Calculations on Au2CdGeTe4 (I-42m, #121) with LAK yield an average DOS within approximately ±0.2 eV of the Fermi level of 0.049 states/eV per atom.
Calculations on the Ba-Sr-Ag-Ga compound BaSrAg2Ga2 (P-3m1, #164) with r²SCAN yield an average DOS within approximately ±0.2 eV of the Fermi level of 0.858 states/eV per atom, a polarization-averaged intraband plasma energy of 4.476 eV, an ab-plane unscreened plasma frequency of 5.080 eV, a direction-averaged ρλ of 14.76 10⁻¹⁶ Ω m², a bulk resistivity × MFP, basal plane of 11.54 10⁻¹⁶ Ω m² and a c-axis resistivity–mean free path product of 33.42 10⁻¹⁶ Ω m².
With HSEsol, we obtain for SrLu2Se4 (Fd-3m) a computed VBM–CBM gap of 3.21 eV.
With rVV10, we obtain for ruthenium selenide (RuSe2) (C2/m, #12) (under +2.4% shear between [001] and [010]) a strain energy of 2.286 meV atom⁻¹ and a stress in shear of 1.444 GPa.
Calculations on hafnium platinum silicide (HfPtSi) (F-43m, #216) with SCAN yield an orientationally averaged effective hole mass (harmonic average) of 0.437 m_e.
With r²SCAN, we obtain for strontium zirconium selenide (SrZrSe2) (P63/mmc, #194) a mass density of 5.679 g cm⁻³, a ⟨dNN⟩ of 2.868 Å, a lattice constant a of 3.891 Å, a length of lattice vector c of 15.02 Å and an average Sr-site bond length (6 nearest neighbors) of 3.059 Å.
Calculations on hafnium nitride (Hf2N) (Pnnm, #58) with MS0 yield an average volume per atom of 15.0 Å³/atom.
With SevenNet-0 (machine-learned potential), we obtain for scandium gold telluride (ScAuTe2) (R-3m, #166) (remark: without LO-TO splitting) a highest phonon wavenumber at q = 0 (without LO–TO splitting) of 198 1/cm.
With mBEEF, we obtain for lanthanum yttrium vanadium oxide (LaYV2O8) (I-4, #82) ((100)-plane biaxial strain: -3%, cell clamped out of plane) a computed lowest direct band-gap energy E_dir of 3.281 eV.
With r2SCAN+rVV10, we obtain for ScGeTe3 (P-31m) an average volume per atom of 31.3 Å³/atom.
Calculations on γ-TaNO ((100)-plane biaxial strain: +2.4%, cell clamped out of plane) with GGA-PBEsol yield a strain energy of 24.97 meV atom⁻¹ and a ⟨σ∥⟩ (tension positive) of 11.80 GPa.
With GGA-PBEsol, we obtain for indium gallium aluminum arsenide (InGa4AlAs6) (P3m1, #156) a computed lowest direct band-gap energy E_dir of 0.161 eV.